Calculated properties

WTeMo2O12 in P4 (-0.75% biaxial strain in the (100) plane) was studied in PET-OMat-S (machine-learned potential), where its atomic volume equals 13.5 Å³/atom.